{"compound": "Ta6O", "space_group": "C2/c", "method": "HSE06, intrinsic part, bands filled at 300 K", "spin Hall conductivity in HSE06 [ħ/e S/cm]": -915, "spin Hall conductivity in HSE06 with the spin along its own flow [ħ/e S/cm]": 322}
{"compound": "AuMo3Te3", "space_group": "P63/m", "method": "HSE06, intrinsic part, bands filled at 300 K", "spin Hall conductivity in HSE06 [ħ/e S/cm]": -6, "spin Hall conductivity in HSE06 with the spin along its own flow [ħ/e S/cm]": 11}
{"compound": "Bi2Mo3Te3", "space_group": "C2/m", "method": "HSE06, intrinsic part, bands filled at 300 K", "spin Hall conductivity in HSE06 [ħ/e S/cm]": 107, "spin Hall conductivity in HSE06 with the spin along its own flow [ħ/e S/cm]": 139}
{"compound": "MgRu2Ir3", "space_group": "P4mm", "method": "HSE06, intrinsic part, bands filled at 300 K", "spin Hall conductivity in HSE06 [ħ/e S/cm]": 1287, "spin Hall conductivity in HSE06 with the spin along its own flow [ħ/e S/cm]": 586}
{"compound": "LiCu3Bi8Te2", "space_group": "P3m1", "method": "HSE06, intrinsic part, bands filled at 300 K", "spin Hall conductivity in HSE06 [ħ/e S/cm]": 349, "spin Hall conductivity in HSE06 with the spin along its own flow [ħ/e S/cm]": 458}
{"compound": "HfSi", "space_group": "Cmcm", "method": "HSE06, intrinsic part, bands filled at 300 K", "spin Hall conductivity in HSE06 [ħ/e S/cm]": -1024, "spin Hall conductivity in HSE06 with the spin along its own flow [ħ/e S/cm]": 163}
{"compound": "Zn3Ga4N6", "space_group": "Pnnm", "method": "HSE06, intrinsic part, bands filled at 300 K", "spin Hall conductivity in HSE06 [ħ/e S/cm]": 1, "spin Hall conductivity in HSE06 with the spin along its own flow [ħ/e S/cm]": 0}
{"compound": "MgMoOs2", "space_group": "Fm-3m", "method": "HSE06, intrinsic part, bands filled at 300 K", "spin Hall conductivity in HSE06 [ħ/e S/cm]": 281, "spin Hall conductivity in HSE06 with the spin along its own flow [ħ/e S/cm]": 0}
{"compound": "BaBi6O", "space_group": "P-3m1", "method": "HSE06, intrinsic part, bands filled at 300 K", "spin Hall conductivity in HSE06 [ħ/e S/cm]": 457, "spin Hall conductivity in HSE06 with the spin along its own flow [ħ/e S/cm]": 307}
{"compound": "Fr2Rb2Se", "space_group": "R-3m", "method": "HSE06, intrinsic part, bands filled at 300 K", "spin Hall conductivity in HSE06 [ħ/e S/cm]": 26, "spin Hall conductivity in HSE06 with the spin along its own flow [ħ/e S/cm]": 7}
{"compound": "Ti10Ta5C12", "space_group": "P31m", "method": "HSE06, intrinsic part, bands filled at 300 K", "spin Hall conductivity in HSE06 [ħ/e S/cm]": -543, "spin Hall conductivity in HSE06 with the spin along its own flow [ħ/e S/cm]": 61}
{"compound": "Ta4CoSi", "space_group": "Cmmm", "method": "HSE06, intrinsic part, bands filled at 300 K", "spin Hall conductivity in HSE06 [ħ/e S/cm]": -893, "spin Hall conductivity in HSE06 with the spin along its own flow [ħ/e S/cm]": 215}
{"compound": "L12 ZrPt3", "space_group": "Pm-3m", "method": "HSE06, intrinsic part, bands filled at 300 K", "spin Hall conductivity in HSE06 [ħ/e S/cm]": -25, "spin Hall conductivity in HSE06 with the spin along its own flow [ħ/e S/cm]": 0}
{"compound": "skutterudite RhSb3", "method": "HSE06, intrinsic part, bands filled at 300 K", "spin Hall conductivity in HSE06 [ħ/e S/cm]": -3, "spin Hall conductivity in HSE06 with the spin along its own flow [ħ/e S/cm]": 2}
{"compound": "HfGeTe", "space_group": "P4/nmm", "method": "HSE06, intrinsic part, bands filled at 300 K", "spin Hall conductivity in HSE06 [ħ/e S/cm]": -245, "spin Hall conductivity in HSE06 with the spin along its own flow [ħ/e S/cm]": 53}
{"compound": "HfTa2C2", "space_group": "R-3m", "method": "HSE06, intrinsic part, bands filled at 300 K", "spin Hall conductivity in HSE06 [ħ/e S/cm]": -894, "spin Hall conductivity in HSE06 with the spin along its own flow [ħ/e S/cm]": 31}